Calculated properties

At the rMS-RPBEl level, a Ge_{C} center (site 4 of 6) in Ta4NbV3C8 [Pmm2] (substituted fraction x = 1/16) shows a density of electronic states g(E) within roughly 0.4 eV on either side of the Fermi level of 0.395 states/eV per atom.
At the PBEsol level, a Li_{In} center in InBi [P4/nmm] (substituted fraction x = 1/16) shows a lattice parameter a of 4.863 Å, a c-axis length of 4.892 Å, an average distance from the dopant site to its 12 nearest neighbors of 3.412 Å and a change in average atomic volume of -1.190 %.
According to r2SCAN+SOC, CaIn3Bi2 [C2/c] has a density of electronic states g(E) within roughly 0.4 eV on either side of the Fermi level of 0.399 states/eV per atom.
At the r2SCAN+SOC level, PtAu3 [I4/mmm] shows a density of electronic states g(E) within roughly 0.2 eV on either side of the Fermi level of 0.254 states/eV per atom.
According to MACE-MPA-0 (machine-learned potential), Mg2ZnO3 [Cmmm] has an enthalpy of formation of -2.37 eV atom⁻¹.
According to BEEF-vdW, a Zn_{Pd} center (site 4 of 4) in ZrMn2Pd9 [P4/mmm] (substituted fraction x = 1/18) (remark: doubtful: it includes the strain energy of another functional's geometry) has a ΔE_sub of -0.37 eV.
At the PBEsol level, Ag2Te2Se [C2/m] shows a lattice parameter a of 7.182 Å, a cell parameter along the b axis of 4.087 Å, a c-axis length of 8.926 Å, a mass density of 7.244 g cm⁻³, an average distance from each atom to its closest neighbor of 2.754 Å and a β (conventional cell) of 105.8 °.
According to r2SCAN, a neutral v_{Ni} center in VNiGa [I4mm] (cell size N_atoms = 27) has a density of electronic states g(E) within roughly 0.4 eV on either side of the Fermi level of 0.713 states/eV per atom.
According to MACE-MPA-0 (machine-learned potential), a W_{Ti} center (site 2 of 3) in Ti10Ga6N [P-31m] (substituted fraction x = 1/20) has a ΔE_sub of 0.57 eV.
According to HSE06, the (100) surface of CaPtGeSi2 [I4mm] (6.4 Å film) has a theoretical band gap of 0.00 eV.
According to LDA, a neutral Ca_{Zn} center in CaZn2P2 [P-3m1] (cell size N_atoms = 30) has a theoretical widest band gap in the vicinity of the Fermi level of 0.905 eV and a theoretical gap between the highest occupied and lowest unoccupied levels of 0.905 eV.
At the optPBE-vdW level, Y8PTe4Se3 [R-3m] shows a density of electronic states g(E) within roughly 0.4 eV on either side of the Fermi level of 0.431 states/eV per atom.
At the r2SCAN level, Mg2Cd3ZnSe6 [Cm] shows a lattice parameter a of 15.66 Å, a cell parameter along the b axis of 4.236 Å and a c-axis length of 10.11 Å.
At the r2SCAN level, Pt7Ag2 [P-31m] shows a lattice parameter a of 4.819 Å, a c-axis length of 6.977 Å, a mass density of 18.71 g cm⁻³, an average distance from each atom to its closest neighbor of 2.762 Å and a shortest interatomic distance of 2.753 Å.
According to PBEsol, Co2Ag2Cu [C2/m] has a volume of 13.3 Å^3/atom.
According to r2SCAN, a La_{Sr} center (site 1 of 2) in Ba7Sr4Ca [P-3m1] (substituted fraction x = 1/16) (remark: doubtful: the cells may be in different spin or electronic states, so their differences needn't come from the stated change) has a ΔE_sub of -0.58 eV.
At the r2SCAN level, the Rb5Cl4I (110) surface [I4/mmm] (10.1 Å thick film) shows an ionization potential (IP) of 5.75 eV.
At the HSE06 level, the BaSrCuGe (11-20) surface [R3m] (6.5 Å thick film) shows a theoretical band gap of 0.00 eV.
According to r2SCAN+SOC, a Pt_{Ag} center in Ca2Ni3AgSb4 [P-4m2] (substituted fraction x = 1/4) (remark: doubtful: it includes the strain energy of another functional's geometry) has a ΔE_sub of -0.94 eV.
At the LDA level, Mg substituting for Ti (site 2 of 3) in Ti5Cu3 [P4/mmm] (1 in 20) (remark: doubtful: it includes the strain energy of another functional's geometry) shows a ΔE_sub of 0.86 eV.
At the r2SCAN+rVV10+SOC level, a Hf_{La} center (14-fold site) in La2Pd3NiGa2 [P3m1] (substituted fraction x = 1/8) shows a density of electronic states g(E) within roughly 0.4 eV on either side of the Fermi level of 0.553 states/eV per atom.
According to r2SCAN, Y2Sc8AlGaN12 [Cm] (remark: doubtful) has a me* of 0.30 m_e.
According to HSE06, Ir3InB [R-3m] has a density of electronic states g(E) within roughly 0.4 eV on either side of the Fermi level of 0.315 states/eV per atom.
According to r2SCAN, Si2GeO6 [C2] has a volume of 12.9 Å^3/atom.
According to PBEsol, IrCo4Ni3 [P3m1] has a bulk elastic modulus of 247 GPa.
According to TM, a 2D slab of GeO [Pca21] (1-layer) (remark: doubtful: the result may have an error that comes from the set-up or the analysis) has a theoretical min. direct gap of 2.880 eV.
According to PBEsol, a Mg_{Zn} center in Ba4AgZn [P4/mmm] (substituted fraction x = 1/4) has a density of electronic states g(E) within roughly 0.4 eV on either side of the Fermi level of 1.039 states/eV per atom.
At the PBEsol level, a vanadium dopant on a Ta site in TaCo2 [Fd-3m] (substituted fraction x = 1/8) shows a density of electronic states g(E) within roughly 0.4 eV on either side of the Fermi level of 1.437 states/eV per atom, a near-EF spin polarization of -8.74 %, a total spin magnetic moment of the cell of 5.316 μB and a max. atomic spin moment ms of 0.426 μB.
At the HSE06 level, a Si_{Ge} center in Ba2Mg6Ge3 [P31m] (substituted fraction x = 1/9) shows a density of electronic states g(E) within roughly 0.4 eV on either side of the Fermi level of 0.319 states/eV per atom.
At the PBEsol level, a S_{Te} center in AgAlTe2 [I-42d] (substituted fraction x = 1/16) shows a ΔE_sub of -0.68 eV.
At the HISS level, a sheet of CrS2 [R3m] (4 layers) shows a theoretical min. direct gap of 0.989 eV.
According to HSE06, the SrCaZnAs2 (100) surface [Cmc21] (8.5 Å thick film) has a CBM depth below vacuum of 2.92 eV.